First-principles data

Ga on C's site in 4H-SiC [P63mc] (on the 2b site with 4 Si neighbours at a mean 1.88 Å, with the pure elements as reservoirs) was studied in r²SCAN with HSE06 band edges (remark: not converged with the cell's size; not checked against measurements), where its formation energy with the Fermi level at midgap equals 6.61 eV and its favored charge state for the Fermi level at the gap center equals 0.00 e.
La on Ga's site in ZnInGaO4 [R3m] (with the pure elements as reservoirs) was studied in HSE06 (remark: a hybrid suits this metal reservoir poorly; not checked against measurements), where its formation energy with the Fermi level at midgap equals -1.78 eV, its favored charge state for the Fermi level at the gap center equals 0.00 e, its ΔEf(q = +1) with the Fermi energy at the VBM equals -2.07 eV and its ΔEf(q = 0) with the Fermi energy at the VBM equals -1.78 eV.
Within HSE06, Ta_Ti in anatase titania (μi = μi(pure element) for every species) (remark: a hybrid suits this metal reservoir poorly; not checked against measurements) is found to have a formation energy with the Fermi level at midgap of -1.05 eV, a favored charge state for the Fermi level at the gap center of 1 e and a ΔEf(q = +1) with the Fermi energy at the VBM of -2.89 eV.
Within HSE06, Pt_Al in α-aluminium oxide [R3̄c, No. 167] (μi = μi(pure element) for every species) (remark: a hybrid suits this metal reservoir poorly; not checked against measurements) is found to have a formation energy with the Fermi level at midgap of 9.03 eV, a favored charge state for the Fermi level at the gap center of 0.00 e, a ΔEf(q = +2) with the Fermi energy at the VBM of 4.88 eV, a ΔEf(q = +1) with the Fermi energy at the VBM of 4.97 eV, a ΔEf(q = 0) with the Fermi energy at the VBM of 9.03 eV and a ΔEf(q = -1) with the Fermi energy at the VBM of 13.78 eV.